## Ga<sub>7</sub>O<sub>28</sub>RhTi<sub>8</sub> (P1, no. 1)
HSE06 results
atomic volume: 12.7 Å³ per atom

## As<sub>2</sub>ClCu<sub>2</sub>Hf<sub>4</sub>NaSi<sub>4</sub>Te<sub>2</sub> (I4/mmm, no. 139)
r2SCAN+rVV10 results
atomic volume: 19.2 Å³ per atom